Computed values

## a-InGaZnO4, Ga atom (bonded to 4 O; 3.69 Å from the defect) at an O vacancy (charge +2; the missing O was bonded to 1 In, 1 Ga and 1 Zn; nearest metals Zn at 2.0 Å, Ga at 2.3 Å, In at 2.5 Å, Ga at 3.1 Å and Ga at 3.3 Å)
r2SCAN meta-GGA results
remark: such values missed their lab check; a learned potential made the glass
gallium-71 quadrupolar coupling C_Q: -9.8 MHz
quadrupolar asymmetry: 0.35

## α-quartz silicon(IV) oxide, C–C complex (CSi–CO), charge 0, atom: Si with 3 O at 1.62 to 1.64 Å and 1 C at 1.88 Å, 1.3 Å from the defect
PBEsol ΔSCF on r²SCAN geometries results
remark: such values missed their lab check; the frozen core may make Si's shifts 10 to 20% too large
Si 2p XPS chemical shift relative to the defect-free host: -0.50 eV